## OH adsorbed on the clean α-Al2O3(1-102) surface, coverage 0.82 per nm², intact
r²SCAN+rVV10 results
remark: not checked against measurements; the gap nearly closes, so it's sensitive to the cell and method
adsorption energy E_ads (negative = exothermic): -1.64 eV

## hexafluoroacetylacetone (enol) adsorbed on a free monolayer of WSe2, coverage 0.66 per nm², intact
ωB97M-V//r²SCAN+rVV10 results
remark: not checked against measurements
adsorption energy E_ads (negative = exothermic): -0.65 eV

## IrCl3 adsorbate on the Si-terminated (011) surface of IrSi (axis setting b < a < c) precovered with 8.3 I atoms per nm², 1.57 nm² cell
RPBE//rev-vdW-DF2 results
remark: the same calculation in rev-vdW-DF2 missed its lab check on clean surfaces; the layer rearranges into a higher form than its reference, and a lower one may exist; it may split as it lands
E_ads (negative if bound): -0.12 eV

## CH3CH2OH(ads) on Ru(0001) at a preadsorbed dmpd coverage of 1.3 nm⁻², 1.59 nm² cell, dmpd: 2,4-dimethylpentadienyl
RPBE//rev-vdW-DF2 results
remark: the same calculation in rev-vdW-DF2 missed its lab check on clean surfaces
E_ads (negative if bound): 0.15 eV

## Hf(NEtMe)4 adsorbed on bare β-Si3N4(0001), coverage 0.67 per nm², intact
HSE06-D3//r²SCAN+rVV10 results
remark: not checked against measurements; partly dissociated, with a bond stretched by over 18%; the surface is metastable, as it has a lower form
adsorption energy E_ads (negative = exothermic): -8.63 eV

## C2H2 on the Al/Cu-terminated (101) facet of the θ phase of CuAl2
rev-vdW-DF2 results
remark: this method missed its lab check
E_ads (negative if bound): -2.01 eV
formation energy relative to CH4(g) and H2(g): 2.49 eV

## SiH3N(C(CH3)(NCH(CH3)2))(CH(CH3)2)(ad) on the (110) face of CoSi2 ending in a mixed Co–Si layer
rev-vdW-DF2 results
remark: this method missed its lab check; a lower, chelated state may have been missed; some starts fell apart, so it may be short-lived
E_ads (negative if bound): -0.78 eV

## IrCp(CO)2 adsorbed on Ir(211) precovered with 5.5 H per nm², 1.82 nm² cell
rev-vdW-DF2 results
remark: this method missed its lab check on clean surfaces; an adsorbate's ring lies on the surface, and has nearly left its metal
E_ads (negative if bound): -3.63 eV

## CO2 adsorbed on the hydroxylated (010) surface of β-Ga2O3 bearing 5.8 terminal OH/nm² and 5.8 bridging OH/nm², coverage 0.73 per nm², intact
r²SCAN+rVV10 results
remark: not checked against measurements
adsorption energy E_ads (negative = exothermic): -0.42 eV

## octafluorocyclobutane adsorbed on Si(100)-(2×1), with one NH2 and one H on each dimer, and every NH2 on the same side of the row, coverage 0.85 per nm², intact
HSE06-D3//r²SCAN+rVV10 results
remark: not checked against measurements
adsorption energy E_ads (negative = exothermic): -0.24 eV

## SiH2(NEt2)2 adsorbed on bare GaN(10-10), coverage 0.55 per nm², intact
r²SCAN+rVV10 results
remark: not checked against measurements; partly dissociated, with a bond stretched by over 18%
adsorption energy E_ads (negative = exothermic): -3.84 eV

## CH3CH(CH3)CH3 adsorbed on Al-terminated γ-TiAl(110) precovered with 4.4 Al(CH3) per nm², 1.37 nm² cell
RPBE//rev-vdW-DF2 results
remark: the same calculation in rev-vdW-DF2 missed its lab check on clean surfaces
E_ads (negative if bound): 0.44 eV
coverage-induced change in adsorption energy from the clean surface (positive if weaker): 0.29 eV

## SiH3(NiPr2) adsorbed on the clean GaAs(110) surface, coverage 0.74 per nm², intact
rev-vdW-DF2//r²SCAN+rVV10 results
remark: the same calculation in r2SCAN+rVV10 missed its lab check
adsorption energy E_ads (negative = exothermic): -0.71 eV

## adsorbed MoI4 on Si-terminated Mo3Si(110) carrying 17.7 pre-adsorbed Mo per nm², 1.35 nm² cell
rev-vdW-DF2 results
remark: this method missed its lab check on clean surfaces; an adsorbed state may be short-lived; it may split as it lands
E_ads (negative if bound): -7.34 eV

## N2H4 adsorbed on Mo(321) with a precoverage of 2.7 CH2CHCH2 nm⁻², 1.11 nm² cell
RPBE//rev-vdW-DF2 results
remark: the same calculation in rev-vdW-DF2 missed its lab check on clean surfaces; the layer rearranges into a higher form than its reference, and a lower one may exist
E_ads (negative if bound): -0.22 eV
coverage-induced change in adsorption energy from the clean surface (positive if weaker): 0.92 eV

## SiMe3(NMe2) adsorbed on α-quartz SiO2(0001) with 9.7 F per nm², coverage 0.70 per nm², intact
ωB97M-V//r²SCAN+rVV10 results
remark: not checked against measurements
adsorption energy E_ads (negative = exothermic): -0.55 eV

## atomic Cl adsorbed on Si-terminated MnP-type RhSi(011) (axes b < a < c) precovered with 4.4 CH2CHCH2 per nm², 1.58 nm² cell
optB88-vdW//rev-vdW-DF2 results
remark: the same calculation in rev-vdW-DF2 missed its lab check on clean surfaces; the layer rearranges into a higher form than its reference, and a lower one may exist
E_ads (negative if bound): -2.92 eV
coverage-induced change in adsorption energy from the clean surface (positive if weaker): 0.72 eV

## H2 adsorbed on Si-terminated tetragonal WSi2(112) precovered with 9.6 N per nm², 1.24 nm² cell
RPBE//rev-vdW-DF2 results
remark: the same calculation in rev-vdW-DF2 missed its lab check on clean surfaces; the surface itself rearranges; the layer rearranges into a lower form than its reference; may include a further rebuilding of the surface
E_ads (negative if bound): 0.04 eV
coverage-induced change in adsorption energy from the clean surface (positive if weaker): 0.02 eV

## trisilylamine adsorbed on fluorinated bixbyite In2O3(111), with 3.4 bridging F per nm², coverage 0.56 per nm², intact
ωB97M-V//r²SCAN+rVV10 results
remark: not checked against measurements; at best metastable, as a reacted form is lower in r2SCAN+rVV10; a bond of the surface opens
adsorption energy E_ads (negative = exothermic): -1.23 eV

## atomic F coadsorbed with 11.9 preadsorbed Zn atoms per nm² on Rh(111), 1.01 nm² cell
r²SCAN+rVV10//rev-vdW-DF2 results
remark: the same calculation in rev-vdW-DF2 missed its lab check on clean surfaces; the surface itself rearranges; the layer rearranges into a higher form than its reference, and a lower one may exist; the slab's lower magnetic state isn't used
E_ads (negative if bound): -4.47 eV
coverage-induced change in adsorption energy from the clean surface (positive if weaker): -0.72 eV

## Al(C2H5)3 adsorbed on Al/Sc-terminated Al3Sc(111) precovered with 2.5 (Cp) per nm², 2.03 nm² cell
r²SCAN+rVV10//rev-vdW-DF2 results
remark: the same calculation in rev-vdW-DF2 missed its lab check on clean surfaces; the surface itself rearranges
E_ads (negative if bound): -1.12 eV

## CH3CCC(CH3)O adsorbed on Al/Rh-terminated RhAl(110) precovered with 5.9 O per nm², 1.01 nm² cell
optB88-vdW//rev-vdW-DF2 results
remark: the same calculation in rev-vdW-DF2 missed its lab check on clean surfaces; the surface itself rearranges
E_ads (negative if bound): -3.06 eV
coverage-induced change in adsorption energy from the clean surface (positive if weaker): -0.30 eV

## cyclo[C(CH3)CH2CH2CH2CH]* on Hf/N-terminated HfN(100)
r²SCAN+rVV10//rev-vdW-DF2 results
remark: the same calculation in rev-vdW-DF2 missed its lab check
E_ads (negative if bound): -1.51 eV
formation energy relative to CH4(g) and H2(g): 4.43 eV

## NiCl2 adsorbate on NiAl(100), Al-terminated
optB88-vdW//rev-vdW-DF2 results
remark: the same calculation in rev-vdW-DF2 missed its lab check
E_ads (negative if bound): -5.55 eV
formation energy relative to Ni(s), HCl(g) and H2(g): -4.28 eV

## EtOH adsorbed on AlN(10-10), with one F on each top Al and one H on each top N, coverage 1.08 per nm², intact
HSE06-D3//r²SCAN+rVV10 results
remark: not checked against measurements
adsorption energy E_ads (negative = exothermic): -0.82 eV

## N2/fluorinated rutile-TiO2(110) (F_t 5.2 nm⁻², F_br 5.2 nm⁻²), coverage 0.87 per nm², intact
ωB97M-V//r²SCAN+rVV10 results
remark: not checked against measurements; depends on the slab's thickness; the surface is metastable, as it has a lower form
adsorption energy E_ads (negative = exothermic): -0.13 eV

## SiCl2F2 adsorbed on the Si-terminated HfSi(210) surface (b < c < a)
rev-vdW-DF2 results
remark: this method missed its lab check
E_ads (negative if bound): -0.55 eV
E_f (vs. HF(g), SiH4(g), HCl(g), H2(g)): -4.68 eV

## TaCl5 adsorbed on Si-terminated TaSi2(10-12) precovered with 3.9 N(CH3)2 per nm², 1.53 nm² cell
RPBE//rev-vdW-DF2 results
remark: the same calculation in rev-vdW-DF2 missed its lab check on clean surfaces
E_ads (negative if bound): 0.33 eV

## BCl3 adsorbed on hydroxylated tetragonal SrTiO3(001), SrO-ended, with 3.3 OH that bridge two Sr and 3.3 lattice OH per nm², coverage 0.83 per nm², intact
ωB97M-V//r²SCAN+rVV10 results
remark: not checked against measurements; the real surface's reconstruction is left out; the surface is metastable, as it has a lower form; at best metastable, as a reacted form is lower in r2SCAN+rVV10; a bond of the surface opens
adsorption energy E_ads (negative = exothermic): -3.32 eV

## Hf(NEtMe)4 adsorbed on hydroxylated monoclinic HfO2(-111), with 2.3 terminal OH, 2.3 bridging OH and 2.3 H2O per nm², coverage 0.76 per nm², intact
HSE06-D3//r²SCAN+rVV10 results
remark: not checked against measurements; at best metastable, as a reacted form is lower in r2SCAN+rVV10; a bond of the surface opens
adsorption energy E_ads (negative = exothermic): -1.54 eV

## SiMe3(NHSiMe3) adsorbed on hydroxylated hexagonal La2O3(0001), with 10.0 OH per nm², coverage 0.83 per nm², intact
HSE06-D3//r²SCAN+rVV10 results
remark: not checked against measurements; one of several forms of this termination; the surface is metastable, as it has a lower form; a bond of the surface opens
adsorption energy E_ads (negative = exothermic): -1.36 eV

## acetylacetone (enol) adsorbed on TiN(111), with a full layer of F in the places of the next N, coverage 1.08 per nm², intact
rev-vdW-DF2 results
remark: not checked against measurements; an idealized termination
adsorption energy E_ads (negative = exothermic): -0.45 eV